DFT results

Within rev-vdW-DF2, a two-dimensional crystal of TaS2 (two layers, parallel, S over a hollow) is found to have an electronic density of states near the Fermi level (within about 0.2 eV) of 0.791 states/eV per atom and a bilayer E_bind per unit area of 0.371 J/m2. A two-dimensional crystal of Mn2SSe2 (two layers, parallel, Se over S) was studied in r2SCAN+rVV10, where its electronic density of states near the Fermi level (within about 0.2 eV) equals 0.253 states/eV per atom, its spin polarisation in the vicinity of the Fermi level equals 99.98 %, its maximum site-projected spin moment equals 4.021 μ_B and its bilayer E_bind per unit area equals 0.355 J/m2. Within SG4, a two-dimensional crystal of HfBiTe (two layers, parallel, Te over Te) is found to have an electronic density of states near the Fermi level (within about 0.2 eV) of 0.451 states/eV per atom. A two-dimensional crystal of InSb2Se (two layers, turned 180°, Sb over Se) was studied in r2SCAN+D4, where its electronic density of states near the Fermi level (within about 0.2 eV) equals 0.407 states/eV per atom. Within r2SCAN+D3(BJ), a two-dimensional crystal of NiTe (two layers, parallel, Te over a deeper Te) is found to have an electronic density of states near the Fermi level (within about 0.2 eV) of 0.731 states/eV per atom and a bilayer E_bind per unit area of 0.611 J/m2. Within OFR2, a two-dimensional crystal of Co2AsTe2 (two layers, turned 180°, Te over Co) is found to have an electronic density of states near the Fermi level (within about 0.2 eV) of 0.547 states/eV per atom. Within r2SCAN+D3(BJ), a sheet of TaNbCSe2 (two layers, turned 180°, Se over C) is found to have an electronic density of states near the Fermi level (within about 0.2 eV) of 0.224 states/eV per atom and a bilayer E_bind per unit area of 0.504 J/m2. Within r2SCAN+rVV10, a two-dimensional crystal of MnSeTe is found to have an electronic density of states near the Fermi level (within about 0.2 eV) of 0.337 states/eV per atom, a spin polarisation in the vicinity of the Fermi level of 75.44 % and a maximum site-projected spin moment of 3.473 μ_B. Within DFT (LDA), a two-dimensional crystal of SnZnS2 (two layers, turned 180°, S over S) is found to have an electronic density of states near the Fermi level (within about 0.2 eV) of 0.251 states/eV per atom. Within r2SCAN+rVV10, a two-dimensional crystal of Mn2Ga2Se5 (two layers, parallel, Se over a deeper Se) is found to have an electronic density of states near the Fermi level (within about 0.2 eV) of 0.057 states/eV per atom, a maximum site-projected spin moment of 4.525 μ_B and a bilayer E_bind per unit area of 0.261 J/m2. A two-dimensional crystal of SnAsSe3 was studied in rev-vdW-DF2, where its electronic density of states near the Fermi level (within about 0.2 eV) equals 0.534 states/eV per atom. A sheet of TaSe2 (two layers, turned 180°, Se over Se) was studied in r2SCAN+D3(BJ), where its electronic density of states near the Fermi level (within about 0.2 eV) equals 0.546 states/eV per atom and its bilayer E_bind per unit area equals 0.315 J/m2. Within rVV10, a sheet of Ti2PSe2 (two layers, parallel, Se over Ti) is found to have an electronic density of states near the Fermi level (within about 0.2 eV) of 0.426 states/eV per atom and a bilayer E_bind per unit area of 0.439 J/m2. Within MS-B86bl, a two-dimensional crystal of Ni3GeTe2 (two layers, turned 180°, Te over Ge) is found to have an electronic density of states near the Fermi level (within about 0.2 eV) of 0.528 states/eV per atom. A sheet of PbSnSe2 (two layers, turned 180°, Pb over Sn) was studied in r2SCAN+rVV10, where its electronic density of states near the Fermi level (within about 0.2 eV) equals 0.287 states/eV per atom and its bilayer E_bind per unit area equals 0.538 J/m2. A two-dimensional crystal of Ni2AsSe2 (two layers, parallel, Se over Se) was studied in rev-vdW-DF2, where its electronic density of states near the Fermi level (within about 0.2 eV) equals 0.575 states/eV per atom and its bilayer E_bind per unit area equals 0.313 J/m2.